Simulation summary

[DFT (r2SCAN)] a-InGaZnO (In:Ga:Zn = 1:1:2), O atom (bonded to 4 Zn; 3.27 Å from the defect) at an O vacancy (charge 0; the missing O was bonded to 1 In, 1 Ga and 2 Zn; nearest metals Zn at 1.8 Å, In at 1.9 Å, Zn at 1.9 Å, Ga at 2.5 Å and Zn at 3.4 Å) (remark: such values missed their lab check; a learned potential made the glass): nuclear quadrupole coupling constant C_Q of ¹⁷O = 3.18 MHz, asymmetry parameter η of the electric field gradient tensor = 0.49